Computed values

With LDA, we obtain for Pb3CdSnS5 (R3m) a computed minimum direct band gap of 0.277 eV. With HSE06, we obtain for IrAg3 (Cmmm) an electronic density of states near the Fermi level (within about 0.2 eV) of 0.465 states/eV per atom and a mean Fermi velocity ⟨vF⟩ of 4.941 10⁵ m/s.